## SrMg2N2 [P-3m1], +1% biaxial strain in the (0001) plane
vdW-DF results
energy relative to the unstrained cell: 1.744 meV/atom
mean in-plane stress, positive in tension: 1.800 GPa